First-principles data

With r2SCAN, we obtain for tetragonal Pd-Cu-Au compound Pd2Cu9Au3 (I4/mmm, no. 139) (remark: doubtful) an energy of mixing from PdAu6 and PdCu6 in the P4/mmm structure of -47.06 meV/atom.